First-principles data

Calculations on a C atom (bonded to H and 2 C) of intact adsorbed acetylacetone (enol) on bare amorphous Al₂O₃ substrate (coverage 0.90 per nm²) with r2SCAN ΔSCF on r2SCAN+rVV10 geometries (remark: one small patch, and a learned potential made the glass; at best metastable, as a reacted form is lower) yield a C 1s BE (vs. E_vac of the adsorbate-free surface, one-point calibration to experiment) of 289.75 eV.
With TASK, we obtain for W on Ga's site with added H near the interface of amorphous Al2O3 on β-Ga2O3(-201) (7.0 Å into the β-Ga2O3 from interface 1) (remark: one site in one model; the passivant doesn't stay bonded at the defect; its depth differs with its charge; not checked against measurements) an E(+4/+3) − EV(β-Ga₂O₃) of 1.12 eV, an E(+3/+2) − EV(β-Ga₂O₃) of 1.85 eV, an E(+2/+1) − EV(β-Ga₂O₃) of 2.84 eV and an E(+1/0) − EV(β-Ga₂O₃) of 3.68 eV.
Calculations on a-SiOₓ with x = 1.75 and one extra Mo atom (charge 0, mean over cells' lowest sites) with HSE06 on r2SCAN geometries (remark: not checked against measurements; the glass is a bond-switching model) yield a solution energy relative to a free molybdenum atom of -0.83 eV.
With r2SCAN (VASP), we obtain for O substituting for C at the (0001) triple Shockley-type stacking fault, (5,3) in Zhdanov notation, in SiC in P6₃mc, no. 186 (4H polytype, Zhdanov numbers counted towards the Si face, charge 0) a defect relaxation volume away from the fault, in the bulk-like region of 2.7 Å3.
Calculations on an O atom (bonded to 1 Ga and 3 Zn; 3.02 Å from the defect) at interstitial H (charge +1; as a hydroxyl; nearest metals Zn at 2.4 Å, Zn at 2.5 Å, Zn at 2.5 Å, Zn at 2.6 Å and Zn at 2.8 Å) in amorphous Ga-Zn oxide (Ga:Zn = 1:5) with r2SCAN (remark: not checked against measurements; a learned potential made the glass; includes a lasting rearrangement of the glass; without the cell's charged background, about 0.2 eV higher per unit of positive charge; with the core hole its sign may differ) yield an initial-state O 1s core-level binding energy shift relative to the O average in the defect-free film of -0.01 eV and an initial-state O 1s core-level binding energy shift relative to the same atom in the defect-free structure of 0.03 eV.
Calculations on C on B's site next to interstitial H in BN in F-43m (charge +1, spin 1/2, about C3v symmetry, nucleus: H with 1 N at 1.04 Å and 1 C at 1.27 Å, part of the defect, 1.27 Å from the atom with the most spin) with HSE06 yield a smallest-magnitude principal value of the ¹H hyperfine tensor of 64.2 MHz, an intermediate-magnitude principal value of the ¹H hyperfine tensor of -157 MHz and a largest-magnitude principal value of the ¹H hyperfine tensor of -157 MHz.
Calculations on Zr on Si's site in HfSiO4 in I41/amd with r2SCAN with HSE06 band edges (remark: less sure for a partly filled d or f shell; the carriers may be the host's own; a charge may not be stable; the host's gap may be too narrow) yield a (0/2-) defect level above the top of the valence band of 6.50 eV and a (0/2-) defect level below the bottom of the conduction band of 0.75 eV.
Calculations on the TS for inward diffusion of Si into the stepped Mo(321) surface (1.8 Si atoms/nm², between its most stable site on the surface and that 2.15 to 4.3 Å deep) with rev-vdW-DF2 (remark: a whole plane shifted sideways, so it may depend on the slab's size; the saddle leads to a state with a displaced host atom) yield a wavenumber ν̃ of the lower of two localised Si modes across the path in a static lattice of 384 1/cm and a Si local vibrational mode (LVM) frequency, higher of two normal to the migration path, host frozen of 588 1/cm.
Calculations on the product complex of the gas-phase ligand exchange RhH2Cl + BH3 → RhH3 + BH2Cl (singlet) with ωB97X-D3(BJ) yield a B–Cl distance (bond formed in the reaction) of 1.83 angstrom and a B–Cl Mayer BO (bond made in the reaction) of 1.01.
Calculations on the vacancy–Sn complex (VGa–SnGa) in wurtzite GaN in P6₃mc, no. 186 (charge +1, spin 3/2, about Cs symmetry, nucleus: Sn with 4 N at 1.99 to 2.08 Å, part of the defect, 4.67 Å from the atom with the most spin) with HSE06 (remark: the ground state is unsure; the isotropic part lacks core polarization) yield a principal ¹¹⁹Sn hyperfine coupling constant of smallest magnitude of 14.9 MHz, a ¹¹⁹Sn hyperfine A-tensor eigenvalue with the second-largest absolute value of 16.0 MHz and an A(¹¹⁹Sn) principal value (largest in magnitude) of 17.4 MHz.
Calculations on a substitutional S impurity at a lattice site 4.5 Å beneath the (0001) surface of Ti with RPBE on rescaled rev-vdW-DF2 geometries (remark: the same calculation in rev-vdW-DF2 missed its lab check on pure metals; magnetic, but relaxed without spin) yield a S_Ti defect formation energy with chemical potentials from gas-phase H₂S minus H₂ for S and the elemental solid for Ti of -0.60 eV.
Calculations on an H atom (neighbours In at 1.75 Å (which has 4 O), Ga at 1.86 Å (3 O); nearest O at 2.34 and 2.36 Å) at an O vacancy with one H 2.9 Å away (charge -1; as H on metal; the missing O was bonded to 1 In and 2 Ga; the metals nearest to the vacant site are Ga at 1.4 Å, Ga at 1.6 Å, In at 2.2 Å, Ga at 2.8 Å and Ga at 3.5 Å) in amorphous In-Ga-Zn oxide (In:Ga:Zn = 2:3:1) with LAK on r2SCAN geometries (remark: such values missed their lab check, which had only other elements; a learned potential made the glass; metals trap two of the electrons, and in HSE06 such forms are almost never as stable as charge +1) yield a ²H quadrupolar coupling constant (C_Q) of 0.080 MHz and an electric field gradient asymmetry parameter of 0.16.